{"compound": "Mg₂FeGa₃ (101̄0) surface", "space_group": "P6₃/mmc", "system": "9.0 Å thick film", "method": "DFT (LDA)", "remark": "doubtful: it includes the strain energy of another functional's geometry", "surface energy [J/m2]": 1.01}
{"compound": "SrIn₂SnO₆ (112̄0) surface", "space_group": "R3̄", "system": "5.5 Å thick film", "method": "MACE-MPA-0 (machine-learned potential)", "surface energy [J/m2]": 0.88}
{"compound": "Pb₂HgS₃ (100) surface", "space_group": "C2/m", "system": "12.0 Å thick film", "method": "PET-OMat-S (machine-learned potential)", "surface energy [J/m2]": 0.21}
{"compound": "marcasite FeS₂ (100) surface", "system": "4.4 Å thick film", "method": "optB88-vdW", "remark": "doubtful: it includes the strain energy of another functional's geometry", "surface energy [J/m2]": 2.16}
{"compound": "Ga₂Al₂N₃P (112̄0) surface", "space_group": "R3m", "system": "4.9 Å thick film", "method": "DFT-PBEsol", "surface energy [J/m2]": 1.30}
{"compound": "Co3Cu4", "space_group": "Imm2", "system": "(010) surface, 8.9 Å film", "method": "DFT-r2SCAN", "surface energy [J/m2]": 2.01}
{"compound": "ScZr2Fe", "space_group": "Pnma", "system": "(001) surface, 8.5 Å film", "method": "DFT-PBEsol", "surface energy [J/m2]": 1.79}
{"compound": "Nb₈Ir (100) surface", "space_group": "I4/mmm", "system": "14.5 Å thick film", "method": "DFT-r2SCAN", "surface energy [J/m2]": 2.90}
{"compound": "YHOSe", "space_group": "P21/m", "system": "(100) surface, 15.4 Å film", "method": "DFT-r2SCAN", "surface energy [J/m2]": 0.54}
{"compound": "TaWCN (112̄0) surface", "space_group": "P6̄m2", "system": "5.8 Å thick film", "method": "optB88-vdW", "remark": "doubtful: it includes the strain energy of another functional's geometry", "surface energy [J/m2]": 3.37}
{"compound": "Ca3Ag2F8", "space_group": "P2/m", "system": "(100) surface, 13.3 Å film", "method": "DFT-PBEsol", "surface energy [J/m2]": 0.32}
{"compound": "LaTaGe (100) surface", "space_group": "P4/nmm", "system": "8.1 Å thick film", "method": "BEEF-vdW", "remark": "doubtful: it includes the strain energy of another functional's geometry", "surface energy [J/m2]": 1.49}
{"compound": "LaAgPb (112̄0) surface", "space_group": "P6₃mc", "system": "9.7 Å thick film", "method": "DFT-r2SCAN", "surface energy [J/m2]": 1.01}
{"compound": "LaRhSi₂ (001) surface", "space_group": "Cmcm", "system": "6.3 Å thick film", "method": "HSE12s+SOC", "remark": "doubtful: it includes the strain energy of another functional's geometry", "surface energy [J/m2]": 1.34}
{"compound": "Ta4Ir", "space_group": "I4/m", "system": "(100) surface, 3.6 Å film", "method": "DFT-PBEsol", "surface energy [J/m2]": 2.91}
{"compound": "Ir₂Pt (100) surface", "space_group": "I4/mmm", "system": "6.8 Å thick film", "method": "HSEsol+SOC", "remark": "doubtful: it includes the strain energy of another functional's geometry", "surface energy [J/m2]": 3.03}